Simulation summary

When Al substituting for Ga, with H added, near the a-SiO2/a-InGaZnO4 interface (distance from interface 1 into the amorphous InGaZnO4: 0.3 Å) is calculated with HSE (remark: one site in one model), the net magnetic moment (spin only) in charge state +1 is 0.00 μ_B.